First-principles data

Formula  Space group  System  Functional  Result
ScLa  P-6m2  -  DFT-r2SCAN  DOS near EF (about ±0.2 eV) 1.917 states/eV per atom; Fermi-surface average of vF 2.259 10⁵ m/s; polarization-averaged intraband plasma energy 3.119 eV; free-carrier plasma energy in the ab plane 3.272 eV; Drude plasma energy ħω_p along the c axis 2.788 eV; directionally averaged resistivity–mean free path product 16.41 10⁻¹⁶ Ω m²
Lu₄SnC₂Sb  P-6m2  -  r2SCAN+SOC  DOS near EF (about ±0.2 eV) 0.279 states/eV per atom
Sc₄Te₃  R-3m  -  vdW-DF2  DOS near EF (about ±0.2 eV) 1.011 states/eV per atom
IrNiSn₄  R-3m  -  DFT-PBEsol  DOS near EF (about ±0.2 eV) 0.397 states/eV per atom; GH 36.84 GPa; Young's modulus (Voigt–Reuss–Hill average) 99.33 GPa; C11 153.3 GPa; C12 88.49 GPa; C13 85.01 GPa
Sc₃PtNi₂  P4/mmm  -  rev-vdW-DF2  DOS near EF (about ±0.2 eV) 0.618 states/eV per atom
HfAuCuAl  F-43m  fixed HfIrCuAl cell  MS0  DOS near EF (about ±0.2 eV) 0.294 states/eV per atom; Fermi-surface average of vF 7.534 10⁵ m/s
Zr₃C₂N  P-3m1  -  optB86b-vdW  DOS near EF (about ±0.2 eV) 0.183 states/eV per atom
TiTa₄Mo  C2/m  +1.5% [100] uniaxial strain  r2SCAN+D3(BJ)-ATM+SOC  DOS near EF (about ±0.2 eV) 1.224 states/eV per atom; E(ε) − E(0) 2.139 meV per atom; uniaxial stress (+ tensile, − compressive) 2.602 GPa
Mg₆LaZr  P4/mmm  -  DFT-HSE06  DOS near EF (about ±0.2 eV) 0.484 states/eV per atom
Fe₃PdB₂  Fmm2  -  optB86b-vdW  DOS near EF (about ±0.2 eV) 0.597 states/eV per atom; spin polarization ratio near the Fermi energy -21.22 %; maximum local spin moment 2.273 Bohr magnetons
SrZnSi  I4₁md  -  DFT-PBEsol  DOS near EF (about ±0.2 eV) 0.540 states/eV per atom; GH 36.34 GPa; Young's modulus (Voigt–Reuss–Hill average) 89.79 GPa; C11 86.61 GPa; C12 42.50 GPa; C13 29.48 GPa
orthorhombic osmium diboride  Pmmn  (001) biaxial strain, ε∥ = +2%, ε⊥ = 0  DFT-HSE06  DOS near EF (about ±0.2 eV) 0.133 states/eV per atom; E(ε) − E(0) 17.07 meV per atom; direction-averaged in-plane stress σip (positive for tension) 14.41 GPa
LaTi₂Ge₄  I4/mmm  -  DFT-PBEsol  DOS near EF (about ±0.2 eV) 0.465 states/eV per atom; GH 53.70 GPa; Young's modulus (Voigt–Reuss–Hill average) 137.5 GPa; C11 172.6 GPa; C12 103.0 GPa; C13 48.46 GPa
Sc₃NiAl₃Si₂  P-62m  -  DFT-r2SCAN  DOS near EF (about ±0.2 eV) 0.407 states/eV per atom
BaPdZn2  R-3m  on the lattice of BaCuZn2  HISS+SOC  DOS near EF (about ±0.2 eV) 0.532 states/eV per atom; Fermi-surface average of vF 5.724 10⁵ m/s
TiNiCuSi2  I-4m2  -  LAK  DOS near EF (about ±0.2 eV) 0.365 states/eV per atom
Hf₂ZnN  P6₃/mmc  -  r2SCAN+SOC  DOS near EF (about ±0.2 eV) 0.364 states/eV per atom
BaAuIn₃  I4mm  -  DFT-HSE06  DOS near EF (about ±0.2 eV) 0.354 states/eV per atom; GH 24.66 GPa; Young's modulus (Voigt–Reuss–Hill average) 63.45 GPa; C11 86.36 GPa; C12 18.17 GPa; C13 39.89 GPa
W₂Cu₃Zn  P4/mmm  -  HISS  DOS near EF (about ±0.2 eV) 0.323 states/eV per atom
NbWSSe₃  P3m1  pressure: 2 GPa  GFN1-xTB (tight binding)  DOS near EF (about ±0.2 eV) 0.786 states/eV per atom
Ru₂Si  Fm-3m  pressure: 12 GPa  DFT-PBEsol  DOS near EF (about ±0.2 eV) 1.021 states/eV per atom; Fermi-surface average of vF 5.298 10⁵ m/s
WNbGeSi₃  Cm  -  SOGGA11  DOS near EF (about ±0.2 eV) 0.273 states/eV per atom
VS  P-6m2  -  DFT-HSE06  DOS near EF (about ±0.2 eV) 0.589 states/eV per atom; Fermi-surface average of vF 4.384 10⁵ m/s
BAl₂PAs₂  Immm  -  DFT-HSE06  DOS near EF (about ±0.2 eV) 0.293 states/eV per atom